Simulation summary

orthorhombic Hf0.5Zr0.5O2 between TiN(111) electrodes with 5.6 more O per nm², Hf atom (bonded to 6 O at 2.07 to 2.45 Å and 1 C at 2.12 Å; bonded to the added C; 2.8 Å into the orthorhombic Hf0.5Zr0.5O2 from the electrode's outer plane that the polarization points towards) at interstitial C (1.4 Å outside the electrode's outer plane that the polarization points towards) in a stack by PBEsol ΔSCF on r2SCAN geometries (remark: atoms' shifts narrowly missed their lab check; one small model of the interface; the oxide has a head-to-head domain wall; includes a wider rearrangement of the stack; without the defect, a final state screened by an electron from the metal, up to 1 eV under the poorly screened one; a final state screened by an electron from the metal, up to 1 eV under the poorly screened one; the frozen core made Hf's shifts 21% too large in test molecules) => Hf 4f core-level shift relative to the same atom in the defect-free structure -0.76 eV, Hf 4f binding-energy shift excluding final-state screening, vs. the same atom with no defect -0.82 eV, core-hole screening contribution to the Hf 4f shift with respect to the same atom in the absence of the defect 0.06 eV
amorphous oxide with a metal composition of In:Ga:Zn = 1:3:6, Ga atom (bonded to 4 O; 3.86 Å from the defect) at an O vacancy holding one H (charge +1; as H on metal; the missing O was bonded to 1 Ga and 3 Zn; nearest metals Ga at 1.7 Å, Zn at 2.1 Å, Zn at 2.4 Å, Zn at 2.8 Å and Zn at 3.3 Å) by r2SCAN (remark: such values missed their lab check; a learned potential made the glass) => ⁷¹Ga C_Q 15.8 MHz, EFG asymmetry parameter η 0.28
wurtzite GaN with Be on 4.17% of the cation sites and O on 4.17% of the anion sites, stress-free, one quasi-random Ga46Be2N46O2 cell, single domain by r2SCAN+rVV10 (remark: not checked against measurements) => piezoelectric constant e33 0.85 C/m2, piezoelectric constant e31 -0.30 C/m2, piezoelectric constant e15 -0.21 C/m2, piezoelectric stress constant e31,f of a clamped thin film -0.50 C/m2
Cd dissolved interstitially in amorphous silicon nitride SiN:H with 20% H, mean over cells' lowest sites by HSE06 on r2SCAN geometries (remark: not checked against measurements; the glass is a bond-switching model) => (2+/0) CTL above the VBM 2.11 eV